Ba4Ir6O19 (I23, #197) by r2SCAN => computed band gap 0.00 eV
NaY2MgIrH12 (R3m, #160), (11-20) surface by r2SCAN => ionization potential 5.25 eV